Relaxed structures from a DFT study of Bi on As's site at the Ga core of the 30° Shockley partial in GaAs (F-43m)

They can include metastable forms and reference structures, such as a clean host or a free molecule. Learned potentials proposed many of the starting structures, and made any amorphous part.

The defect in the dipole's cell (As287BiGa288, charge +1, net moment 1 μB), relaxed in r2SCAN:
576
Lattice="21.4436 -19.6645 0.9696 20.3312 19.6645 -0.8532 0 0 16.0337" pbc="T T T"
As 12.492 9.403 -0.354
Ga 28.718 10.234 -0.279
As 17.195 6.134 -0.178
Ga 26.45 6.948 -0.189
As 19.486 9.399 -0.161
As 26.422 9.397 -0.201
Ga 14.828 10.211 -0.234
Ga 21.802 10.213 -0.153
As 14.85 12.673 -0.214
As 21.91 2.856 -0.059
Ga 17.261 3.684 -0.11
Ga 24.211 3.678 -0.079
As 24.147 6.129 -0.14
Ga 19.514 6.946 -0.144
As 21.802 12.667 -0.123
Ga 17.18 13.491 -0.138
Ga 24.112 13.483 -0.148
As 24.135 15.937 -0.077
As 17.243 15.951 -0.058
Ga 19.576 16.787 -0.028
As 12.97 -0.452 0.147
As 19.722 -0.412 0.074
Ga 15.215 0.417 0.06
Ga 22.021 0.404 0.059
Ga 12.987 -2.912 0.291
Ga 26.854 -2.861 0.256
As 29.269 -6.967 0.411
As 31.601 -3.657 0.409
Ga 10.727 -6.297 0.473
Ga 31.591 -6.124 0.504
As 10.756 -3.889 0.479
As 8.389 -6.998 0.6
Ga 6.098 -2.895 0.721
Ga 33.977 -2.993 0.805
As 6.139 -0.422 0.86
Ga 3.902 0.448 0.964
As 41.204 -0.412 1.087
Bi 34.034 -0.348 1.162
Ga 38.911 0.43 1.151
As 4.22 2.889 1.203
Ga 6.582 3.688 1.269
As 6.635 6.145 1.373
Ga 34.489 3.75 1.516
As 34.527 6.195 1.537
Ga 8.98 6.925 1.563
Ga 11.325 10.243 1.625
As 11.428 2.811 1.687
As 32.165 3.054 1.717
As 13.689 6.131 1.727
Ga 29.901 7.012 1.688
As 29.889 9.448 1.701
As 9.582 -0.617 1.767
Ga 13.743 3.676 1.803
As 27.618 6.144 1.806
Ga 16.017 6.945 1.809
As 16 9.401 1.784
As 22.959 9.395 1.848
Ga 18.323 10.217 1.839
Ga 25.267 10.209 1.812
As 25.26 12.659 1.838
As 18.434 2.86 1.919
As 25.377 2.86 1.929
Ga 20.744 3.676 1.932
Ga 27.669 3.69 1.881
As 20.678 6.128 1.87
Ga 22.989 6.942 1.864
As 18.336 12.675 1.869
Ga 20.656 13.493 1.89
As 29.958 -0.417 2.013
Ga 25.507 0.408 2.034
As 20.705 15.95 1.968
Ga 23.022 16.781 1.955
As 16.279 -0.411 2.121
As 23.212 -0.417 2.064
Ga 11.766 0.399 2.08
Ga 18.577 0.412 2.08
As 18.723 -16.772 2.202
Ga 21.042 -15.95 2.172
As 21.041 -3.681 2.198
Ga 16.409 -2.862 2.222
Ga 23.351 -2.868 2.204
As 21.106 -13.495 2.251
Ga 16.499 -12.655 2.313
Ga 23.427 -12.68 2.263
As 16.501 -10.208 2.337
As 23.447 -10.224 2.293
Ga 18.812 -9.396 2.293
Ga 25.771 -9.415 2.339
As 25.76 -6.958 2.315
As 18.788 -6.945 2.278
Ga 21.1 -6.133 2.263
As 14.116 -3.697 2.311
As 28.045 -3.683 2.3
Ga 30.367 -2.831 2.341
Ga 14.155 -6.149 2.355
Ga 28.084 -6.142 2.389
Ga 9.554 -3.004 2.41
As 30.445 -10.265 2.491
Ga 11.874 -9.429 2.471
As 11.86 -6.988 2.499
As 32.789 -6.947 2.543
Ga 31.988 0.756 2.5
Ga 7.231 -6.194 2.619
As 7.249 -3.751 2.671
Ga 7.493 0.418 2.747
Ga 35.138 -6.178 2.765
As 35.188 -3.726 2.832
Ga 37.536 -2.884 2.924
As 2.829 -0.419 2.969
Ga 0.545 0.428 3.024
As 37.793 -0.428 3.149
Ga 35.534 0.427 3.28
As 7.796 2.83 3.261
As 35.628 2.9 3.481
Ga 10.17 3.587 3.613
As 10.163 6.071 3.6
Ga 33.379 7.007 3.563
Ga 31.066 3.897 3.737
As 31.043 6.301 3.705
Ga 12.492 6.927 3.706
As 12.494 9.401 3.655
Ga 28.733 10.233 3.728
As 17.19 6.127 3.83
Ga 26.46 6.957 3.816
As 19.488 9.398 3.845
As 26.43 9.407 3.806
Ga 14.829 10.206 3.781
As 14.852 12.665 3.808
As 14.928 2.856 3.851
As 21.917 2.858 3.948
As 28.838 2.869 3.871
Ga 17.253 3.674 3.901
Ga 24.217 3.677 3.928
As 24.158 6.13 3.867
Ga 19.51 6.943 3.865
Ga 21.804 10.216 3.854
As 21.813 12.673 3.882
Ga 17.178 13.49 3.877
Ga 24.127 13.493 3.858
As 24.178 15.952 3.927
Ga 28.863 0.386 4.043
As 17.23 15.948 3.959
Ga 19.561 16.779 3.987
As 19.769 -0.413 4.076
As 26.593 -0.424 4.095
Ga 15.057 0.413 4.093
Ga 22.063 0.408 4.062
As 22.184 -16.776 4.168
Ga 17.59 -15.933 4.232
Ga 24.514 -15.947 4.182
As 17.578 -3.683 4.223
As 24.524 -3.691 4.232
Ga 19.879 -2.864 4.194
As 12.733 -0.431 4.202
As 17.645 -13.481 4.3
As 24.584 -13.493 4.27
Ga 19.957 -12.668 4.264
Ga 26.916 -12.683 4.335
As 19.966 -10.214 4.295
Ga 22.283 -9.404 4.294
As 15.327 -6.953 4.344
As 22.262 -6.951 4.277
Ga 17.632 -6.133 4.284
Ga 24.581 -6.144 4.304
Ga 12.94 -2.879 4.303
Ga 26.839 -2.868 4.268
As 13.05 -10.225 4.44
As 26.949 -10.221 4.356
Ga 15.35 -9.398 4.353
As 29.295 -6.934 4.416
As 31.654 -3.581 4.413
Ga 29.283 -9.409 4.466
Ga 10.669 -6.133 4.49
Ga 31.625 -6.071 4.505
As 10.636 -3.655 4.502
As 8.382 -6.985 4.608
Ga 6.167 -2.896 4.722
Ga 34.035 -2.84 4.83
As 6.414 -0.433 4.816
Ga 4.088 0.422 4.933
Ga 32.225 0.683 4.948
As 41.168 -0.422 5.125
Ga 38.89 0.422 5.189
As 4.249 2.878 5.2
As 34.359 -0.414 5.261
Ga 6.598 3.681 5.261
As 6.647 6.142 5.369
Ga 34.516 3.795 5.496
As 34.535 6.226 5.55
Ga 8.987 6.93 5.563
Ga 11.327 10.253 5.629
As 11.386 2.788 5.718
As 32.233 3.015 5.675
As 13.678 6.112 5.739
Ga 29.893 7.031 5.734
As 29.885 9.462 5.729
Ga 13.724 3.65 5.821
As 27.614 6.15 5.817
Ga 16.01 6.931 5.819
As 16 9.388 5.793
Ga 18.324 10.21 5.846
Ga 25.265 10.205 5.82
As 18.439 2.859 5.923
As 25.374 2.862 5.943
Ga 20.747 3.676 5.938
Ga 27.665 3.696 5.852
As 20.68 6.128 5.875
Ga 22.99 6.942 5.867
As 22.958 9.393 5.855
As 18.343 12.667 5.874
As 25.254 12.654 5.851
Ga 20.662 13.49 5.895
Ga 23.033 16.786 5.948
As 30.225 -0.348 5.999
As 20.716 15.946 5.967
As 16.303 -0.416 6.067
As 23.19 -0.418 6.103
Ga 18.594 0.412 6.051
Ga 25.477 0.411 6.088
As 18.724 -16.777 6.214
Ga 21.039 -15.945 6.184
As 21.04 -3.681 6.214
Ga 16.41 -2.867 6.215
Ga 23.35 -2.868 6.218
As 21.105 -13.491 6.26
Ga 23.425 -12.67 6.273
Ga 16.51 -12.646 6.32
As 23.45 -10.215 6.301
Ga 18.815 -9.392 6.306
Ga 25.777 -9.404 6.349
As 18.788 -6.942 6.293
As 25.773 -6.945 6.322
Ga 14.16 -6.152 6.349
Ga 21.099 -6.132 6.276
As 14.118 -3.702 6.289
As 28.07 -3.66 6.302
Ga 30.392 -2.787 6.334
Ga 11.626 0.388 6.276
As 16.505 -10.2 6.351
Ga 11.874 -9.43 6.444
As 11.863 -6.992 6.439
Ga 28.101 -6.123 6.392
As 30.45 -10.258 6.495
As 32.789 -6.933 6.549
Ga 7.225 -6.206 6.637
Ga 9.521 -3.002 6.627
As 7.223 -3.767 6.716
Ga 35.13 -6.152 6.766
As 35.179 -3.688 6.849
Ga 37.53 -2.872 6.943
As 2.878 -0.413 6.912
Ga 7.352 0.44 6.946
Ga 0.593 0.428 6.986
As 37.714 -0.41 7.181
As 9.517 -0.61 7.256
Ga 35.427 0.467 7.278
As 7.759 2.858 7.288
As 35.612 2.919 7.475
Ga 10.149 3.606 7.634
As 10.155 6.084 7.609
Ga 33.371 7.022 7.571
Ga 31.079 3.757 7.698
As 31.069 6.205 7.701
Ga 12.489 6.932 7.712
As 12.494 9.406 7.659
Ga 28.716 10.239 7.743
As 17.197 6.13 7.837
Ga 26.449 6.949 7.825
As 26.422 9.398 7.816
Ga 14.83 10.211 7.781
As 14.857 12.673 7.8
As 14.948 2.854 7.857
As 28.816 2.899 7.871
Ga 17.261 3.681 7.906
Ga 24.211 3.68 7.936
As 24.146 6.13 7.877
Ga 19.515 6.945 7.872
As 19.488 9.398 7.854
Ga 21.803 10.212 7.863
As 21.805 12.666 7.893
Ga 17.188 13.489 7.878
Ga 24.114 13.483 7.868
As 24.137 15.936 7.939
Ga 29.011 0.459 7.967
As 21.91 2.857 7.958
As 17.253 15.947 7.956
Ga 19.586 16.783 7.989
As 19.72 -0.411 8.094
As 26.714 -0.405 8.076
Ga 15.215 0.417 8.076
Ga 22.019 0.406 8.082
As 22.199 -16.776 8.167
Ga 17.594 -15.943 8.24
Ga 24.527 -15.948 8.18
As 17.56 -3.678 8.234
As 24.543 -3.679 8.239
Ga 19.865 -2.861 8.203
As 12.969 -0.452 8.163
As 17.644 -13.487 8.308
As 24.59 -13.494 8.269
Ga 19.956 -12.67 8.274
Ga 26.924 -12.692 8.337
As 19.971 -10.215 8.303
Ga 22.287 -9.401 8.303
As 22.273 -6.946 8.285
Ga 17.619 -6.13 8.294
Ga 24.593 -6.135 8.31
Ga 12.986 -2.911 8.308
Ga 26.862 -2.858 8.269
As 26.951 -10.227 8.362
Ga 15.338 -9.396 8.363
As 15.312 -6.947 8.356
As 29.292 -6.937 8.425
As 31.638 -3.589 8.42
As 13.026 -10.199 8.452
Ga 29.284 -9.413 8.473
Ga 10.727 -6.295 8.489
Ga 31.621 -6.078 8.517
As 10.755 -3.888 8.495
As 8.388 -6.995 8.619
Ga 6.099 -2.895 8.737
Ga 33.999 -2.839 8.849
As 6.145 -0.422 8.875
Ga 3.91 0.449 8.979
As 41.23 -0.418 9.105
As 34.2 -0.381 9.235
Ga 38.944 0.421 9.156
As 4.224 2.891 9.219
Ga 6.584 3.69 9.285
As 6.637 6.147 9.389
Ga 34.522 3.782 9.514
As 34.531 6.217 9.552
Ga 8.982 6.928 9.578
Ga 11.328 10.245 9.637
As 11.427 2.811 9.703
As 32.212 3.04 9.731
As 13.689 6.13 9.742
Ga 29.899 7.014 9.707
As 29.887 9.45 9.723
As 9.583 -0.617 9.783
Ga 13.743 3.675 9.819
As 27.616 6.149 9.823
Ga 16.018 6.941 9.823
As 16.004 9.395 9.796
Ga 25.265 10.211 9.829
As 18.432 2.86 9.936
As 25.375 2.863 9.945
Ga 20.741 3.678 9.948
Ga 27.663 3.697 9.884
As 20.676 6.129 9.887
Ga 22.986 6.945 9.88
As 22.958 9.396 9.865
Ga 18.326 10.214 9.855
As 18.341 12.671 9.884
As 25.26 12.661 9.855
Ga 20.66 13.49 9.907
As 20.711 15.946 9.985
Ga 23.027 16.779 9.972
As 16.275 -0.411 10.138
As 23.218 -0.415 10.083
As 30.07 -0.409 10.064
Ga 11.766 0.399 10.096
Ga 18.572 0.413 10.097
Ga 25.515 0.412 10.054
As 18.741 -16.781 10.216
Ga 21.053 -15.948 10.187
As 21.043 -3.679 10.215
Ga 16.408 -2.862 10.239
Ga 23.354 -2.866 10.22
Ga 32.216 0.671 10.208
As 21.11 -13.493 10.267
Ga 16.508 -12.651 10.327
Ga 23.431 -12.677 10.279
As 23.451 -10.22 10.31
Ga 18.814 -9.394 10.309
As 25.769 -6.951 10.331
As 18.79 -6.943 10.294
Ga 21.102 -6.131 10.28
As 14.115 -3.696 10.328
As 28.057 -3.675 10.316
As 16.504 -10.205 10.353
Ga 25.776 -9.41 10.354
Ga 14.154 -6.148 10.372
Ga 28.095 -6.136 10.403
Ga 9.554 -3.004 10.427
Ga 30.387 -2.847 10.366
As 30.448 -10.26 10.506
Ga 11.871 -9.422 10.487
As 11.858 -6.984 10.516
As 32.792 -6.942 10.555
Ga 7.23 -6.19 10.637
As 7.248 -3.748 10.689
Ga 35.137 -6.165 10.761
As 35.195 -3.703 10.831
Ga 7.495 0.418 10.764
Ga 37.55 -2.889 10.937
As 2.843 -0.421 10.985
Ga 0.564 0.428 11.037
As 37.795 -0.43 11.141
Ga 35.528 0.409 11.173
As 7.796 2.83 11.278
As 35.636 2.881 11.465
Ga 10.17 3.586 11.629
As 10.163 6.07 11.615
Ga 33.378 7.013 11.575
Ga 31.055 3.863 11.733
As 31.05 6.275 11.71
Ga 12.492 6.925 11.72
As 12.494 9.398 11.668
Ga 28.73 10.238 11.744
As 17.189 6.127 11.848
Ga 26.455 6.961 11.831
As 26.427 9.41 11.823
Ga 14.829 10.202 11.786
As 14.854 12.66 11.801
As 14.926 2.857 11.868
As 28.823 2.881 11.885
Ga 17.252 3.674 11.919
Ga 24.211 3.681 11.941
As 24.153 6.133 11.883
Ga 19.509 6.943 11.882
As 19.487 9.398 11.863
Ga 21.804 10.216 11.873
As 21.814 12.673 11.902
Ga 17.18 13.485 11.89
Ga 24.127 13.493 11.877
As 24.179 15.952 11.946
As 21.913 2.859 11.962
As 17.235 15.944 11.975
Ga 19.566 16.776 12.001
As 19.764 -0.413 12.09
As 26.629 -0.42 12.1
Ga 15.055 0.414 12.111
Ga 22.055 0.409 12.073
Ga 28.9 0.415 12.055
As 22.191 -16.776 12.184
Ga 17.604 -15.945 12.238
Ga 24.519 -15.947 12.199
As 17.577 -3.683 12.24
As 24.53 -3.687 12.247
Ga 19.878 -2.864 12.21
As 12.732 -0.431 12.219
As 17.645 -13.49 12.313
As 24.585 -13.493 12.286
Ga 19.957 -12.671 12.28
As 19.967 -10.216 12.31
Ga 22.284 -9.404 12.31
As 22.265 -6.949 12.293
Ga 17.631 -6.134 12.3
Ga 24.585 -6.142 12.319
Ga 12.939 -2.878 12.32
Ga 26.847 -2.869 12.285
Ga 26.917 -12.684 12.352
As 26.948 -10.223 12.373
Ga 15.349 -9.399 12.369
As 15.326 -6.953 12.36
As 29.293 -6.94 12.434
As 31.653 -3.609 12.434
As 13.046 -10.221 12.456
Ga 29.283 -9.415 12.483
Ga 10.668 -6.131 12.509
Ga 31.627 -6.098 12.528
As 10.635 -3.654 12.52
As 8.38 -6.981 12.626
Ga 6.167 -2.895 12.741
Ga 34.029 -2.882 12.831
As 6.415 -0.433 12.836
Ga 4.09 0.421 12.954
As 34.361 -0.43 13.149
As 41.175 -0.423 13.125
Ga 32.215 0.668 13.083
Ga 38.901 0.426 13.185
As 4.249 2.877 13.218
Ga 6.597 3.678 13.279
As 6.645 6.138 13.385
Ga 34.528 3.791 13.484
As 34.532 6.222 13.555
Ga 8.985 6.924 13.579
Ga 11.326 10.239 13.646
As 11.385 2.788 13.735
As 32.23 3.015 13.678
Ga 29.894 7.023 13.738
As 29.886 9.456 13.738
Ga 13.723 3.651 13.838
As 13.677 6.113 13.756
As 27.61 6.154 13.83
Ga 16.009 6.934 13.835
As 15.997 9.392 13.807
Ga 25.264 10.205 13.839
As 18.438 2.86 13.941
Ga 27.65 3.704 13.874
As 20.679 6.128 13.893
Ga 22.988 6.942 13.886
As 22.957 9.393 13.873
Ga 18.322 10.211 13.863
As 18.339 12.668 13.892
As 25.254 12.654 13.87
Ga 20.659 13.491 13.913
As 30.205 -0.379 14.023
As 25.365 2.862 13.953
Ga 20.746 3.677 13.955
As 20.713 15.948 13.987
Ga 23.031 16.786 13.967
As 16.301 -0.417 14.084
As 23.186 -0.419 14.104
Ga 18.592 0.412 14.067
Ga 25.47 0.409 14.084
As 18.729 -16.776 14.228
Ga 21.044 -15.945 14.198
As 21.039 -3.682 14.229
Ga 16.41 -2.867 14.232
Ga 23.349 -2.869 14.232
As 21.105 -13.491 14.277
Ga 23.425 -12.671 14.289
Ga 16.51 -12.649 14.333
As 23.449 -10.216 14.318
Ga 18.814 -9.394 14.321
As 18.787 -6.944 14.308
As 25.769 -6.949 14.339
Ga 21.099 -6.134 14.292
As 14.118 -3.702 14.305
As 28.064 -3.668 14.322
Ga 11.626 0.388 14.293
As 16.503 -10.203 14.365
Ga 25.775 -9.408 14.365
Ga 14.16 -6.153 14.366
Ga 28.097 -6.134 14.411
Ga 30.395 -2.833 14.361
As 30.447 -10.267 14.513
Ga 11.874 -9.432 14.463
As 11.863 -6.993 14.457
As 32.785 -6.953 14.571
Ga 9.521 -3.002 14.645
Ga 7.224 -6.205 14.655
As 7.223 -3.766 14.734
Ga 35.135 -6.186 14.763
As 35.184 -3.734 14.839
As 2.868 -0.412 14.929
Ga 37.524 -2.883 14.954
Ga 0.579 0.428 15.003
Ga 7.351 0.439 14.965
As 37.731 -0.416 15.162
Ga 35.489 0.531 15.154
As 9.516 -0.61 15.275
As 7.758 2.857 15.307
As 35.622 2.958 15.474
As 10.154 6.082 15.628
Ga 33.372 7.008 15.59
Ga 10.148 3.605 15.652
Ga 31.058 3.758 15.731
As 31.065 6.203 15.704
Ga 12.488 6.93 15.731
As 14.949 2.855 15.875
As 28.798 2.897 15.88
Ga 28.962 0.458 15.986
As 26.678 -0.411 16.07
As 22.192 -16.778 16.186
Ga 24.522 -15.953 16.198
Ga 17.603 -15.92 16.249
Ga 19.864 -2.862 16.219
As 17.648 -13.472 16.325
As 24.584 -13.5 16.287
Ga 19.96 -12.663 16.291
As 19.972 -10.211 16.32
Ga 22.287 -9.4 16.32
As 22.27 -6.947 16.302
Ga 17.618 -6.132 16.311
Ga 24.589 -6.137 16.328
As 17.56 -3.679 16.25
As 24.537 -3.682 16.254
Ga 26.917 -12.701 16.354
As 26.941 -10.24 16.38
Ga 15.337 -9.4 16.379
As 15.311 -6.95 16.372
As 13.027 -10.209 16.467
Ga 29.271 -9.434 16.491
